Computed values

When aqueous [WO(C3H4O3)(OH)2(H2O)] (distorted octahedral, singlet, ligand bound by 1 alcohol O and 1 carboxyl O; ligand, in any protonation state: L-lactate) is calculated with B3LYP-D4/C-PCM with no outer waters, the highest normal-mode frequency (harmonic) is 3823 cm-1. We ran ωB97M-V//ωB97X-D3(BJ) on gaseous NbBr⁺ (cation of: niobium monobromide) and found that its lowest-energy spin multiplicity is 4. When the reaction Ni(en)* + 2 Cl* → Ni vacancy + NiCl2(en)(g) (en = ethylenediamine) at a top Ni atom (originally bonded to 5 Cl) on NiCl2 (10-14) (1.44 nm² surface cell) is calculated with rev-vdW-DF2//r2SCAN+rVV10 (remark: not checked against measurements), the ΔE_des of the etch product is 2.85 eV. We ran LAK on r2SCAN geometries on an In atom (bonded to 5 O at 2.11 to 2.22 Å) in amorphous indium gallium zinc oxide with an atomic ratio of In:Ga:Zn = 2:1:1 (defect-free quenched configuration #1) (remark: such values missed their lab check, which had only other elements; a learned potential made the glass) and found that its ¹¹⁵In NQCC (C_Q) is 251 MHz. We ran transition-state theory on rev-vdW-DF2//r2SCAN+rVV10 on the reaction RuCpEt(CO)2 → C9H9O2Ru* + H* (by C-H scission; RuCpEt(CO)2 = dicarbonyl(cyclopentadienyl)(ethyl)ruthenium) at a full inhibitor layer of bis(dimethylamino)dimethylsilane (bound by SiMe2(NMe2)2 → SiC6H17N2* + ½ H2; 1.9 per nm²) on Ru (0001), bare (in-plane cell area 1.57 nm², pressure of the gas 10 Pa) (remark: not checked against measurements; an unconfirmed saddle; assumes that the H is carried off; the inhibitors move aside, over an unknown barrier; with estimated vibrations) and found that its log10 of net reaction events per site per second at 150 °C, disregarding competing reactions is -9.4, its log10 of net reaction events per site per second at 250 °C, disregarding competing reactions is -8.2 and its log10 of net reaction events per site per second at 350 °C, disregarding competing reactions is -7.3. We ran HSE06 on r2SCAN+rVV10 geometries on gallium-doped wurtzite Al0.75Sc0.25N (8.33% of cation sites) ((0001) thin film, -1% epitaxial strain, one Al32Sc12Ga4N48 SQS supercell, lowest unconstrained path found for ferroelectric switching of 48 f.u.) (remark: not checked against measurements) and found that its transition-state energy for polarization switching, relative to the initial polar state is 81.9 meV per formula unit. When a tungsten dopant on a carbon site in 3C-carborundum (space group F-43m, #216) (charge state +2, off-center W, free-carrier scattering neglected) is calculated with r2SCAN + T-matrix and Boltzmann transport (remark: this method missed its lab check on dopants that give free carriers; the defect's scattering is probably a little low; may not be converged in the phonon mesh), the number density of defects degrading the 300 K lattice thermal conductivity by 10% is 1.1e+18 per cm³ and the number density of defects degrading the 300 K lattice thermal conductivity by 50% is 2.3e+19 per cm³. When a wurtzite GaN(0001) capacitor with Re(0001) electrodes under short-circuit boundary conditions (8 cation planes thick, hcp Re strained to fit the film, abrupt single-domain model, at the interface that the polarization points away from) is calculated with r2SCAN+rVV10 (remark: not checked against measurements), the interlayer spacing between the last cation layer of the film and the first electrode layer is 2.68 Å, the out-of-plane buckling of the electrode's atomic layer adjacent to the film is 0.19 Å, the Q_Bader/A of the electrode's nearer half is 3.99 e/nm², the average Bader charge of the film's outermost N atoms is -1.54 e and the maximum height of the film's N atoms above its outermost cation plane is 0.84 Å. When an In atom (neighbours O at 2.13, 2.14, 2.16, 2.21, 2.22 and 2.38 Å; nearest metal Zn at 3.02 Å) in amorphous indium zinc oxide with an atomic In:Zn ratio of 1:3 (defect-free quenched configuration #2) is calculated with LAK ΔSCF on r2SCAN geometries (remark: not checked against measurements; a learned potential made the glass), the In 3d core-level binding energy shift relative to the In average in the defect-free film is -0.18 eV. We ran DFT (PBEsol) on Cl atom adsorption on the (111) surface of Cu (copper) (space group Fm-3m, #225) (unreconstructed (557) slab with close-packed, square-faceted steps and 12.4 Å terraces, 1 Cl per 7.6 Å of step length, occupying a 3-fold fcc hollow at the step with 1 step-edge and 2 terrace Cu neighbors) (remark: not checked against measurements; on a coarse k-mesh; may be a saddle) and found that its energy relative to the most stable step site is 0.23 eV. We ran harmonic transition-state theory on optB88-vdW//rev-vdW-DF2 on the surface reaction Co(CH2CHCH2)(CO)3(ads) + O(ads) → Co(CH2CHCH)(CO)3(ads) + OH(ads) on Co(0001) (remark: the same calculation in rev-vdW-DF2 missed its lab check on barriers) and found that its 200 °C forward rate constant per site at unit coverages, log10(k/s⁻¹) is 2.4, its 300 °C forward rate constant per site at unit coverages, log10(k/s⁻¹) is 4.3, its 400 °C forward rate constant per site at unit coverages, log10(k/s⁻¹) is 5.6 and its log10(k_rev/s⁻¹) at 300 °C, per site at unit coverages is 2.8. We ran ωB97M-V//ωB97X-D3(BJ) on the gas-phase dissociation Hf(MeCp)2Me⁺ → Hf(MeCp)2⁺ + CH3 (remark: not checked against measurements) and found that its reaction energy for dissociation at 0 K is 3.01 eV. When the reaction Hf-O + NH3 → Hf-NH2 + H-O of one molecule with one Hf-O bond in HfO2 in the amorphous state (before the molecule arrives at one representative 2.04 Å Hf–O bond, attacked Hf coordinated by 6 O, leaving O by 3 Hf at 103° and 140° to that bond) is calculated with r2SCAN+rVV10 (remark: a learned potential made the glass), the Bader charge on the attacked Hf atom is 2.66 e and the AIM charge on the departing oxygen atom is -1.30 e. When an N atom (in C2H8NSi; bonded to 2 C and Si, and to Zn of the surface) of reacted SiH3(NMe2) (split into C2H8NSi (on O and Zn) and H (on Ga)) on bare a-InGaZnO4 (adsorbate coverage of 0.86 per nm²) is calculated with PBEsol ΔSCF on r2SCAN+rVV10 geometries (remark: its lab check passed, but had no case like this; one small patch, and a learned potential made the glass; other products may be lower), the N 1s binding energy (referenced to the vacuum level of the adsorbate-free surface, calibrated to one measured line) is 405.59 eV. When gaseous MoCl5(AsH3) (name: (arsine)pentachloromolybdenum) is calculated with ωB97M-V//ωB97X-D3(BJ), the proportion of Mo 4d character in the extra electron's orbital in the optimised anion structure is 66 %, the proportion of Cl 3p character in the extra electron's orbital in the optimised anion structure is 31 % and the rms radius of the added electron's orbital at the anion equilibrium geometry is 1.7 Å. When the 8-formula-unit perovskite BaTiO3 cell containing 1 Mg and 2 Ta in place of Ti atoms (zero-stress geometry with Cm symmetry, lowest-energy atomic arrangement found, axes chosen so that apc ≤ bpc ≤ cpc) is calculated with r2SCAN+rVV10 (remark: not checked against measurements; includes local shifts around the defects), the avg. Ti polar shift ∥ a is 0.060 Å, the mean Ti polar displacement ⟨ub⟩ is 0.102 Å and the mean Ti polar displacement along the c axis is 0.102 Å. We ran HSE06 (partly with r2SCAN force constants) + T-matrix and Boltzmann transport on a cobalt dopant on a magnesium site in MgO (magnesia) (space group Fm-3m, #225) (+1 charge state, excluding phonon scattering by free carriers) (remark: the same calculation in r2SCAN missed its lab check on dopants that give free carriers; the defect's scattering is probably a little low) and found that its kL (300 K, defect conc. 1e17 cm⁻³) is 54.9 W/(m K), its κ_lat(300 K) at a defect concentration of 1×10¹⁸ cm⁻³ is 54.8 W/(m K), its kL (300 K, defect conc. 1e19 cm⁻³) is 53.9 W/(m K), its lattice thermal conductivity at 300 K for a defect concentration of 1 × 10²⁰ cm⁻³ is 47.9 W/(m K) and its phonon thermal conductivity at 300 K and a defect density of 1 × 10²¹ cm⁻³ is 29.6 W/(m K). When the barium zinc silicide BaZnSi (space group P63/mmc, #194) (geometry optimized at the r²SCAN level) is calculated with r2SCAN + Boltzmann transport with a constant mean free path (remark: this method missed its lab check; the mean Hall coefficient's sign depends on the scattering that is assumed; the bands' parts of the mean Hall coefficient nearly cancel, so unequal scattering could change even its sign; so anisotropic that a polycrystal's value can lie far from the mean), the ordinary RH at 295 K (H ∥ a, low-field limit, negative if electron-like) is -22.2 ×10⁻¹⁰ m³/C, the RH (ordinary, B → 0, B ∥ c, T = 295 K, negative if electron-like) is 9.46 ×10⁻¹⁰ m³/C and the direction-averaged ordinary low-field Hall coefficient RH at 295 K (negative for electrons) is -11.7 ×10⁻¹⁰ m³/C. We ran HSE06 on r2SCAN+rVV10 geometries on (Y, Nb):HfO2, antipolar orthorhombic Pbca, Y/(all cations) = 12.5%, Nb/(all cations) = 12.5% (no applied stress, one SQS realization with cell contents Hf24Y4Nb4O64) (remark: not checked against measurements) and found that its highest occupied electronic level measured from that of the polar Pca2_1 structure, with energies lined up at the anions is -0.05 eV and its CBO with respect to the polar Pca21 phase, aligned at the anions is -0.16 eV. We ran transition-state theory on r2SCAN+rVV10 on the reaction SnCl4 → SnCl3* + Cl* on amorphous Al2O3 surface with an OH density of 7.2 nm⁻² (in-plane cell area 1.11 nm², pressure of the gas 10 Pa) (remark: this method missed its lab check on sticking probabilities; one patch of a glass that a learned potential made; other bonds change too; the slab has a lower form; with estimated vibrations) and found that its log10 of the frequency factor for reaction of the adsorbed molecule in s⁻¹ at 250 °C is 11.5 and its log10(k/s⁻¹) from the adsorbed state at 250 °C is 6.2. We ran r2SCAN+rVV10 on a free-standing (001) film of 2 cation layers cut from polar orthorhombic (Pca21) Hf0.5Zr0.5O2 (polar axis c, Hf and Zr in alternate planes, with 1 × (OH⁻ added on the positive face and H⁺ added on the negative face) per 26 Å² cell) (remark: not checked against measurements; it may have no barrier to the lower form; rough, as the bare film leaves this phase; only metastable) and found that its reaction energy relative to the bare film per pair of charges added to the surfaces, with uptake of H2O (negative if favorable) is -0.950 eV. We ran LAK on the barium rhodium germanide Ba3Rh4Ge16 (space group I4/mmm, #139) (geometry optimized at the r²SCAN level) and found that its Sharvin conductance per unit area through the (001) plane is 0.256 ×10¹⁵ S/m², its Sharvin conductance per unit area through the (100) plane is 0.383 ×10¹⁵ S/m², its Sharvin conductance per unit area through the (110) plane is 0.379 ×10¹⁵ S/m², its Sharvin conductance per unit area through the (101) plane is 0.376 ×10¹⁵ S/m² and its Sharvin conductance per unit area through the (111) plane is 0.376 ×10¹⁵ S/m². When a Zn atom (neighbours O at 1.89, 1.89, 2.15 and 2.32 Å; nearest metal Ga at 2.79 Å; 4.29 Å from the defect) at an O vacancy (charge +1; the missing O was bonded to 1 In and 2 Ga; nearest metals Ga at 1.7 Å, Ga at 2.2 Å, In at 2.5 Å, Ga at 3.1 Å and Ga at 3.4 Å) in amorphous indium gallium zinc oxide with an atomic ratio of In:Ga:Zn = 1:4:1 is calculated with HSE06 on r2SCAN geometries (remark: not checked against measurements; a learned potential made the glass; the isotropic part lacks core polarization; this form is never the stable one in HSE06), the isotropic HFCC of ⁶⁷Zn is 14.7 MHz, the ⁶⁷Zn hyperfine principal value (smallest in magnitude) is 14.1 MHz, the principal ⁶⁷Zn hyperfine coupling constant of intermediate magnitude is 14.6 MHz and the ⁶⁷Zn hyperfine coupling Azz (largest-magnitude principal value) is 15.3 MHz. We ran DFT (PBEsol) on Ag_6 on α-cristobalite SiO2(101) with 4.9 F/nm² (lowest-energy isomer identified, without surface reaction) (remark: the same calculation in r2SCAN+rVV10 missed its lab check; the program warned about an electronic state; a cluster changed between flat and heaped in this method) and found that its energy cost of splitting off one atom as an isolated adatom is 2.52 eV. When an In atom (bonded to 5 O; 3.91 Å from the defect) at interstitial H (charge -1; as H on metal; nearest metals In at 1.8 Å, Ga at 2.3 Å, Ga at 2.7 Å, Zn at 2.8 Å and Zn at 3.0 Å) in amorphous indium gallium zinc oxide with an atomic ratio of In:Ga:Zn = 4:2:3 is calculated with r2SCAN meta-GGA (remark: not checked against measurements; a learned potential made the glass; usually not the lowest form at this charge; without the cell's charged background, about 0.2 eV higher per unit of positive charge; with the core hole its sign may differ), the initial-state contribution to the In 1s binding energy shift from the average over In atoms in the defect-free film is 0.23 eV and the initial-state chemical shift of the In 1s XPS binding energy from the same atom's defect-free value is 0.13 eV. We ran ωB97X-D3(BJ) on an intermediate of the gas-phase ligand exchange MoCp(CO)2(NO) + AlH3 → MoH(CO)2(NO) + AlH2Cp (2S+1 = 1, both reactant-side and product-side bonds present) and found that its scissile Mo–C bond distance is 2.59 Å, its Mayer bond order of the Mo–C bond broken in the reaction is 0.58, its scissile Al–H bond distance is 1.72 Å, its Mayer bond order of the Al–H bond broken in the reaction is 0.55, its Mo–H distance (bond formed in the reaction) is 1.90 Å and its Mo-H MBO (bond formed on reaction) is 0.38. When CH3OH(ads) → CH3O(ads) + H(ads) on IrAl(110) with mixed Al/Ir termination is calculated with harmonic transition-state theory on optB88-vdW//rev-vdW-DF2 (remark: the same calculation in rev-vdW-DF2 missed its lab check on barriers), the log10 of the rate constant of the forward reaction in s⁻¹ at 200 °C is 9.6, the log10 of the rate constant of the forward reaction in s⁻¹ at 300 °C is 10.2, the log10 of the rate constant of the forward reaction in s⁻¹ at 400 °C is 10.6, the log10(k_rev/s⁻¹) at 300 °C, per site at unit coverages is 3.3 and the log₁₀ of the surface reaction probability per collision from the gas phase at 300 °C is -0.1. When Ir(111)-adsorbed Si(CH3)(OC(CH3)(CHC(CH3)(O))) is calculated with optB88-vdW//rev-vdW-DF2 (remark: the same calculation in rev-vdW-DF2 missed its lab check), the formation energy ΔEf with respect to gaseous CH4, SiH4, H2O and H2 is 1.82 eV. We ran r2SCAN+rVV10 on the reaction Si-O + H2O → Si-OH + H-O of one molecule with one Si-O bond in phosphorus-doped oxide (PSG) with 1 P per 8 Si (Si32P4O74 cell) (single typical site: bond length 1.6 Å, Si under attack with 4 O neighbors, departing O with 2 Si neighbors and a bond angle of 161°) (remark: this method missed its lab check on reaction energies; the glass is a bond-switching model) and found that its reaction energy relative to the gas-phase molecule and the pristine glass (negative = exothermic) is 0.48 eV. We ran r2SCAN meta-GGA on wurtzite ZnO with Ca on 25% of the cation sites (stress-free, one quasi-random Zn36Ca12O48 cell, uniform polarization reversal through the layered hexagonal structure) (remark: not checked against measurements) and found that its transition-state energy for polarization switching, relative to the initial polar state is 80.7 meV per formula unit, its end-point energy difference of the switching path (final minus initial) at fixed dopant arrangement is 5.2 meV per formula unit and its half the switched polarization along c is 70.2 μC/cm². When the aqueous cleavage of the Si-N bond of Si(NH2)2-NH in the ring Si(NH2)2NH(SiH2NH) (a cluster model of silicon nitride) by F⁻ (3 added explicit waters, c(etchant) = 1 mol/L, along the associative path) is calculated with ωB97M-V/SMD//B3LYP-D4 (remark: this method missed its lab check), the Gibbs free energy of association of the separated reactants into the reactant complex at 25 °C is 34.0 kJ/mol, the Gibbs free energy of the first transition state (Si-F bond formation) relative to the separated reactants at 25 °C is 54.7 kJ/mol, the Gibbs energy change from the separated reactants to the first intermediate (adduct) at 25 °C is 22.7 kJ/mol, the ΔG(separated reactants → TS2) at 25 °C (H transfer) is 31.9 kJ/mol, the Gibbs free energy of the second intermediate (adduct) relative to the separated reactants at 25 °C is 21.8 kJ/mol and the relative Gibbs energy of the post-reaction complex (25 °C, separated reactants as zero) is -59.5 kJ/mol. We ran DFT (PBEsol) on diffusion of the Cu self-interstitial along the (112)[1-10] symmetric tilt grain boundary in θ-CuAl2 (remark: not checked against measurements; may depend on the cell's width) and found that its activation energy for migration along [1-10] is 1.31 eV, its activation energy for migration along [11-1] is 1.31 eV, its migration barrier along the easiest direction, referenced to bulk is 0.63 eV and its migration barrier in the easiest direction minus the bulk's, plus the segregation energy is -0.61 eV.